## deposition reaction RuO4 + 4 H2 → Ru + 4 H2O (solid Ru, all other species gaseous)
ωB97M-V with measured sublimation enthalpies results
remark: this method missed its lab check
ΔHr at 298 K: -9.75 eV